At the ωB97M(2)//PBE0-D3(BJ) level, the gas-phase reaction Mo(NtBu)2H2 → Mo(NtBu)2H + H (remark: not checked against measurements) shows a bond-breaking enthalpy at 298 K of 305.6 kJ mol⁻¹.
At the ωB97M(2)//PBE0-D3(BJ) level, the gas-phase reaction InCl2(OEt) → InCl(OEt) + Cl (remark: not checked against measurements) shows a bond-breaking enthalpy at 298 K of 365.5 kJ mol⁻¹.
At the CCSD(T)//PBE0-D3(BJ) level, the gas-phase reaction Ti(CF3)(OMe)3 → Ti(OMe)3 + CF3 shows a bond-breaking enthalpy at 298 K of 262.1 kJ mol⁻¹.
According to ωB97M-V//PBE0-D3(BJ), the gas-phase reaction LaCp3(thf) → LaCp3 + THF (thf: tetrahydrofuran) (remark: not checked against measurements) has a bond-breaking enthalpy at 298 K of 81.2 kJ mol⁻¹, a ΔG (298 K, 1 bar) of 31 kJ mol⁻¹, a ΔG (500 K, 1 bar) of -4 kJ mol⁻¹ and a ΔG (700 K, 1 bar) of -39 kJ mol⁻¹.
According to PBE0-D3(BJ), the gas-phase reaction Co(acac)3 → Co(acac)2 + acac (acac: acetylacetonato) (remark: not checked against measurements; the functionals disagree widely) has a bond-breaking enthalpy at 298 K of 153.3 kJ mol⁻¹ and a reaction entropy at 298 K and 1 bar of 258 J/(mol K).
According to ωB97M-V//PBE0-D3(BJ), the gas-phase reaction Si(iBu)(NMe2)3 → Si(NMe2)3 + iBu has a bond-breaking enthalpy at 298 K of 382.7 kJ mol⁻¹, a ΔG (298 K, 1 bar) of 315 kJ mol⁻¹, a ΔG (500 K, 1 bar) of 268 kJ mol⁻¹ and a ΔG (700 K, 1 bar) of 222 kJ mol⁻¹.
According to r²SCAN-D4//PBE0-D3(BJ), the gas-phase reaction AlMeCl2(OMe2) → AlMeCl2 + Me2O (remark: this method missed its lab check) has a bond-breaking enthalpy at 298 K of 115.0 kJ mol⁻¹.
According to PBE0-D3(BJ), the gas-phase reaction SnH3I → SnH3 + I has a bond-breaking enthalpy at 298 K of 269.9 kJ mol⁻¹ and a reaction entropy at 298 K and 1 bar of 125 J/(mol K).
At the CCSD(T)//PBE0-D3(BJ) level, the gas-phase reaction Zr(NMe2)4 → Zr(NMe2)3 + NMe2 (remark: not checked against measurements) shows a bond-breaking enthalpy at 298 K of 369.7 kJ mol⁻¹.
At the CCSD(T)//PBE0-D3(BJ) level, the gas-phase reaction Ca(MeCp)2 → Ca(MeCp) + MeCp (remark: not checked against measurements) shows a bond-breaking enthalpy at 298 K of 382.5 kJ mol⁻¹.
At the PBE0-D3(BJ) level, the gas-phase reaction Zn(allyl)Me → ZnMe + allyl (remark: not checked against measurements) shows a bond-breaking enthalpy at 298 K of 225.5 kJ mol⁻¹ and a reaction entropy at 298 K and 1 bar of 140 J/(mol K).
According to r²SCAN-D4//PBE0-D3(BJ), the gas-phase reaction Si(CF3)(NMe2)3 → Si(CF3)(NMe2)2 + NMe2 (remark: not checked against measurements) has a bond-breaking enthalpy at 298 K of 372.5 kJ mol⁻¹.